DFT results

Calculations on SrNi4C2 (space group Cmmm) with r²SCAN yield a perceptual lightness L* of 73, an a* (CIELAB colour) of 0.00, a yellowness (b*) of -4 and a CIELAB chroma C* of 4.
With r²SCAN, we obtain for rhombohedral Ca₂Ni₂Zn₁₅ (space group R-3m, No. 166) a perceptual lightness L* of 85, an a* (CIELAB colour) of 1, a yellowness (b*) of 1 and a CIELAB chroma C* of 1.
Calculations on trigonal BiHfSe (space group P3m1, No. 156) with r²SCAN+rVV10 yield a perceptual lightness L* of 76, an a* (CIELAB colour) of -1, a yellowness (b*) of 10 and a CIELAB chroma C* of 10.
With r²SCAN, we obtain for tetragonal MgAu₇ (space group I4/mmm, No. 139) a perceptual lightness L* of 86, an a* (CIELAB colour) of 11, a yellowness (b*) of 22 and a CIELAB chroma C* of 25.